compound, space group, case, theory, remark, result
alpha-Al2O3, R-3c, "C on O's site next to a vacancy of O, net spin 1 μB at charge -1 and 0 μB at charge -2, in a metastable form at charge -1", HSE06, "such barriers missed their lab check, and real ones can be far lower", classical capture barrier from the configuration-coordinate curves (electron capture at charge -1) 0.65 eV; Marcus capture barrier (electron capture at charge -1) 0.69 eV; Marcus capture barrier (hole capture at charge -2) 2.26 eV
monoclinic Ga₂O₃, -, "nearest-neighbor N_O–V_Ga pair, on the Ga site with 4 O neighbours at a mean 1.84 Å and the O site with 3 Ga neighbours at a mean 1.91 Å, net spin 1 μB at charge +3 and 0 μB at charge +2, in a metastable form at charge +2", HSE06, "one charge is never the lowest (negative U); the same atoms are lower as another defect; it has rearranged away from the named sites; such barriers missed their lab check, and real ones can be far lower", classical capture barrier from the configuration-coordinate curves (electron capture at charge +3) 0.03 eV; Marcus capture barrier (electron capture at charge +3) 0.03 eV
diamond-cubic Ge, #227, "nearest-neighbor V_Ge–V_Ge pair, net spin 1 μB at charge -1 and 2 μB at charge -2", HISS, "the spin is unsure; the carrier changes its orbital on the way; from an extrapolated curve; such barriers missed their lab check, and real ones can be far lower", classical capture barrier from the configuration-coordinate curves (electron capture at charge -1) 0.16 eV
rutile TiO2, P42/mnm, "Mg on Ti's site, net spin 1 μB at charge -1 and 0 μB at charge -2", HISS, "one charge is never the lowest (negative U); depends on the cell's size; such barriers missed their lab check, and real ones can be far lower", classical capture barrier from the configuration-coordinate curves (electron capture at charge -1) 0.52 eV
β-Si3N4, P63/m, "Ti on Si's site next to interstitial H, net spin 0 μB at charge +1 and 1 μB at charge 0, in a metastable form at charge 0", HSE06, "from an extrapolated curve; such barriers missed their lab check, and real ones can be far lower", classical capture barrier from the configuration-coordinate curves (electron capture at charge +1) 1.78 eV
α-quartz SiO2, P3221, "C on O's site next to P on Si's site, net spin 1 μB at charge 0 and 0 μB at charge -1", HSE06, "such barriers missed their lab check, and real ones can be far lower", classical capture barrier from the configuration-coordinate curves (electron capture at charge 0) 0.50 eV; Marcus capture barrier (electron capture at charge 0) 0.47 eV
Si-I, -, "point defect Siᵢ, net spin 0 μB at charge 0 and 1 μB at charge -1", DD-r²SCAN, "from an extrapolated curve; such barriers missed their lab check, and real ones can be far lower", classical capture barrier from the configuration-coordinate curves (electron capture at charge 0) 0.01 eV
monoclinic HfO₂, #14, "nearest-neighbor Ba_Hf–V_O pair, on the O site with 3 Hf neighbours at a mean 2.08 Å, net spin 0 μB at charge 0 and 1 μB at charge -1", r²SCAN, "the host also self-traps holes; such barriers missed their lab check, and real ones can be far lower", classical capture barrier from the configuration-coordinate curves (hole capture at charge -1) 1.97 eV